DFT results

Al2O6ScY (No. 123) | PBE | harmonic mean of the directional hole effective masses: 0.706 m_0
Ge2O6Ti (No. 5), -1% (010) biaxial strain | PBE (remark: doubtful) | harmonic mean of the directional hole effective masses: 4.558 m_0
AlN2Sc (No. 8), -1% (010) biaxial strain | r2SCAN | harmonic mean of the directional hole effective masses: 2.711 m_0
nitratine (NNaO3) (No. 167), [0001]–[11-20] shear strain: +0.75% | LDA (remark: doubtful) | harmonic mean of the directional hole effective masses: 6.564 m_0
Sr2HfSnO6 (P4/m) | PW91 | harmonic mean of the directional hole effective masses: 1.129 m_0
Al3CuO8Sc2 (No. 1) | PBE (remark: doubtful) | harmonic mean of the directional hole effective masses: 6.295 m_0
Pb5SeTe4 (No. 166), [11-20] axis strained uniaxially by -1.5% | LDA (remark: doubtful: the gap is so narrow that the bands may be inverted) | harmonic mean of the directional hole effective masses: 0.073 m_0
GeSi5N8 (I-4) | GFN1-xTB (tight binding) (remark: doubtful) | harmonic mean of the directional hole effective masses: 2.354 m_0
AlInO3 (R3c) | PBEsol | harmonic mean of the directional hole effective masses: 2.688 m_0 | G_Hill: 101.8 GPa | Young's modulus (Voigt–Reuss–Hill average): 257.1 GPa | second-order elastic constant C11: 375.9 GPa | second-order elastic constant C12: 155.3 GPa
B4GaP5 (No. 8), [001]–[010] shear strain: +3.6% | PBE+D3 (remark: doubtful) | harmonic mean of the directional hole effective masses: 0.316 m_0
Al2GaIn2Sb5 (No. 8) | PBEsol | harmonic mean of the directional hole effective masses: 0.075 m_0
O4Pb3Zn (No. 99), [100] axis strained uniaxially by -0.5% | revPBE+D3(BJ) | harmonic mean of the directional hole effective masses: 2.429 m_0 | strain-induced change in total energy: -0.026 meV/atom | uniaxial stress σ (positive in tension): 0.057 GPa
ferroelectric LiNbO3, +0.75% (0001) biaxial strain | PBE | harmonic mean of the directional hole effective masses: 2.131 m_0 | strain-induced change in total energy: 0.663 meV/atom | average of the two in-plane principal stresses (tension taken as positive): 1.519 GPa
MoSe4W, 2D slab, uniaxial Δa/a0 = +0.75%, with a the shortest lattice vector | revPBE | harmonic mean of the directional hole effective masses: 0.542 m_0
Li2NbO6Ta (No. 5), +1% (100) biaxial strain | PBEsol | harmonic mean of the directional hole effective masses: 1.470 m_0 | strain-induced change in total energy: 0.631 meV/atom | average of the two in-plane principal stresses (tension taken as positive): 1.322 GPa
BaF4Ni (No. 36) | PBEsol (remark: doubtful) | harmonic mean of the directional hole effective masses: 9.331 m_0